Calculated properties

| compound | case | functional | remark | sphere-integrated magnetic moment on the Cl after 8.74 fs [μ_B] | sphere-integrated magnetic moment on the Cl after 17.74 fs [μ_B] | sphere-integrated magnetic moment on the Cl after 29.74 fs [μ_B] | sphere-integrated magnetic moment on the Cl after 41.74 fs [μ_B] | sphere-integrated magnetic moment on the Cl after 59.74 fs [μ_B] | sphere-integrated magnetic moment on the Cl after 80.74 fs [μ_B] |
|---|---|---|---|---|---|---|---|---|---|
| rearranged form of amorphous SiO2 with free OH, then modified (added HCl: 0.7 per nm²) | recoil ejection of Cl from the surface, kick along the outward normal to the Cl atom, which has 1 Cl-Si bond to the surface and lies 0.33 Å below the highest atom, 1.45 nm² cell at 0 K, one trajectory after a recoil of 6.906 eV | r2SCAN molecular dynamics | a learned potential made the glass | 0.00 | 0.00 | 0.00 | 0.00 | 0.42 | 0.45 |